Ag3NbS2Se2 (No. 35) | GGA-PBEsol | min. optical phonon freq. at Γ (imag. as negative) 46.04 cm⁻¹
Co5Cu3 (No. 166), +1.5% biaxial strain in the (0001) plane | PBEsol+DMFT | calculated E_gap 0.00 eV
In4GaPSb4 (Imm2) | r2SCAN meta-GGA | volume 31.9 Å3/atom
Ga2B2N3As (Imm2), on the lattice of Al2B2N3As | rev-vdW-DF2 | effective mass of electrons 0.82 m_0